Simulation summary

With r2SCAN, we obtain for GaIrMn (space group P6$_3$/mmc) a net magnetization of 0.0 μB per atom. Calculations on TiOsO3 (space group R-3) with r2SCAN+U+rVV10 yield a net magnetization of 0.0 μB per atom. With r2SCAN, we obtain for B2S3 (space group Cc) a net magnetization of 0.0 μB per atom. With r2SCAN, we obtain for O$_5$Pr$_2$Tc (space group I4/m) (remark: 4f moments left out) a net magnetization of 0.0 μB per atom.